First-principles data

Crystal, Space group, Case, Method, Remark, Result
Rh₂V₅Ta, P4̄m2, -, SOGGA11, -, mean density of states in a window of roughly ±0.4 eV centred on E_F 0.976 states/eV per atom
BiAgF₄ (101), P4/mmm, 13.0 Å film, PBEsol, -, E_surf 0.27 J/m^2
Pt8PdAl2, C2/m, -, HSE06, -, calculated VBM–CBM gap 0.00 eV
BiInS₂ (010), C2/m, 9.3 Å film, r2SCAN, -, ionization potential 4.78 eV
AlInN₂ (010), Pna2₁, 13.3 Å film, PET-OMAD-S (machine-learned potential), -, E_surf 1.83 J/m^2
SnAgAu₄ (010), C2/m, 13.2 Å film, SevenNet-0 (machine-learned potential), -, E_surf 0.70 J/m^2
PuNa₃O₄, Fmmm, "Arᵢ⁰ defect, 32-atom cell", SCAN+rVV10, -, total spin magnetic moment of the cell 12 μ_B; maximum spin magnetic moment on a single atom 3.238 μ_B
MoRu3Ni2, Amm2, "(010) surface, 8.0 Å film", PBEsol, -, mean distance to the closest neighbouring atom 2.486 Å; distance between the top and bottom atomic planes of the slab 6.500 Å; minimum nearest-neighbour distance 2.389 Å
Cu₄Pd₅ (101), I4/mmm, 13.4 Å film, r2SCAN+SOC, doubtful: it includes the strain energy of another functional's geometry, E_surf 1.74 J/m^2
Al₆CuRu₂, C2/m, -, BLYP, -, calculated VBM–CBM gap 0.00 eV
ULi₄O₅ (110), I4/m, 14.2 Å film, PET-OMat-S (machine-learned potential), -, E_surf 0.46 J/m^2
Ti4Pt3NiGe4, Amm2, "neutral Ge vacancy (next to 4 Pt), 24-atom cell, from the pure elements", r2SCAN+rVV10, -, formation energy 3.89 eV
InMgBr₃, Pnma, "In_Mg⁰ defect, 40-atom cell, from the pure elements", LDA, doubtful: it includes the strain energy of another functional's geometry, formation energy 2.71 eV
Pt₅V₄Nb (110), P4/mmm, 7.6 Å film, r2SCAN, -, work function Φ 4.76 eV
Zr₄CS, P2/m, -, SevenNet-l3i5 (machine-learned potential), -, atomic volume 18.9 Å3/atom
CuYOSe (100), P4/nmm, 7.7 Å film, r2SCAN+D3(BJ)-ATM, -, ionization potential 3.66 eV
RuTiSi (010), Pnma, 5.9 Å film, HSE06, -, work function Φ 4.62 eV
LaPdGa2Si, Imm2, -, r2SCAN, -, formation energy from the elements -0.78 eV per atom
In₂ZnLa₃ (101̄0), P3̄m1, 9.4 Å film, r2SCAN+D3(BJ)+SOC, doubtful: it includes the strain energy of another functional's geometry, E_surf 1.00 J/m^2
Pd₂LaGeSb (110), P4/nmm, 8.9 Å film, LDA, -, calculated VBM–CBM gap 0.00 eV
Ga₄GeSb₂Te, I4̄2m, "In_Ga defect, 1 in 16", r2SCAN, -, a-axis lattice constant 6.086 Å; length of lattice vector c 12.13 Å; average bond length at the dopant site (4 nearest neighbors) 2.760 Å; relative change in mean atomic volume 1.345 %
AlCu₃Ni₄, Pmm2, "Hg_Al defect, 1 in 4", r2SCAN+rVV10+SOC, -, mean density of states in a window of roughly ±0.4 eV centred on E_F 0.806 states/eV per atom
BaMgAgGe2, I-4m2, "(100) surface, 6.8 Å film", PBEsol, -, mean density of states in a window of roughly ±0.2 eV centred on E_F 0.494 states/eV per atom
ScNiGa2, Cmcm, "(010) surface, 18.9 Å film", vdW-DF3-opt1, doubtful: it includes the strain energy of another functional's geometry, E_surf 1.55 J/m^2